Calculated properties

1. acid dissociation [Sn(H3SiO4)(OH)3(H2O)2] ⇌ [Sn(H3SiO4)(OH)4(H2O)]⁻ + H⁺ in water, ligand, in any protonation state: silicate: ωB97M-V/SMD//B3LYP-D4 with 12 explicit outer waters plus a DLPNO-CCSD(T) correction found without them (remark: the same calculation in ωB97M-V/SMD missed its lab check; the method's mean absolute error on like measurements is 1.9 log units) pK_a at 25 °C 5.3
2. reaction [Sc(HSO4)(H2O)6]²⁺ ⇌ [Sc(SO4)(H2O)5]⁺ + H2O + H⁺ in aqueous solution, ligand, in any protonation state: sulfate: ωB97M-V/SMD//B3LYP-D4 with no outer waters and a literature proton hydration energy (remark: this method missed its lab check; the method's mean absolute error on like measurements is 4.1 log units) pK_a at 25 °C -11.1, ΔG° of reaction at 25 °C -63.2 kJ mol⁻¹
3. [Zr(C6H5O7)(OH)(H2O)4] = [Zr(C6H5O7)(OH)2(H2O)2]⁻ + H2O + H⁺ in water, ligand, in any protonation state: citrate: ωB97M-V/SMD//B3LYP-D4 with 12 explicit outer waters (remark: this method missed its lab check; the method's mean absolute error on like measurements is 1.6 log units) pK_a at 25 °C 4.1, ΔG° of reaction at 25 °C 23.1 kJ mol⁻¹
4. ionization of neutral Zn(CH2N5)2(H2O)4 in water yielding the Zn(CH2N5)2(OH)(H2O)⁻ anion, H⁺ and 2 H2O, ligand, in any protonation state: 5-aminotetrazolate: r2SCAN-D4/SMD//B3LYP-D4 with no outer waters and a literature proton hydration energy (remark: the same calculation in ωB97M-V/SMD missed its lab check; the method's mean absolute error on like measurements is 4.0 log units) pK_a at 25 °C 6.8
5. the aqueous equilibrium [Ru(C2H3O2)(H2O)5]⁺ ⇌ [Ru(C2H3O2)(OH)(H2O)4] + H⁺, ligand, in any protonation state: acetate: LC-ωPBE-D3(BJ)/SMD//B3LYP-D4 with no outer waters and a literature proton hydration energy (remark: the same calculation in ωB97M-V/SMD missed its lab check; the method's mean absolute error on like measurements is 4.1 log units) pK_a at 25 °C 13.3
6. [Y(C4H4O6)(H2O)5]⁺ + H2O ⇌ [Y(C4H3O6)(H2O)6] + H⁺ (aq), ligand, in any protonation state: L-tartrate: LC-ωPBE-D3(BJ)/SMD//B3LYP-D4 with no outer waters and a literature proton hydration energy (remark: the same calculation in ωB97M-V/SMD missed its lab check; the method's mean absolute error on like measurements is 4.1 log units) pK_a at 25 °C 14.2
7. the aqueous equilibrium [As(C2H4NO2)(OH)2] + H2O ⇌ [As(C2H4NO2)(OH)3]⁻ + H⁺, ligand, in any protonation state: glycinate: ωB97M-V/C-PCM//B3LYP-D4 with no outer waters and a literature proton hydration energy (remark: the same calculation in ωB97M-V/SMD missed its lab check) pK_a at 25 °C 6.2
8. acid dissociation [Ge(C6H4O2)2(H2O)2] ⇌ [Ge(C6H4O2)2(OH)(H2O)]⁻ + H⁺ in water, ligand, in any protonation state: catecholate: ωB97M-V/SMD//B3LYP-D4 with 12 explicit outer waters (remark: this method missed its lab check; the method's mean absolute error on like measurements is 1.6 log units) pK_a at 25 °C 1.3, ΔG° of reaction at 25 °C 7.5 kJ mol⁻¹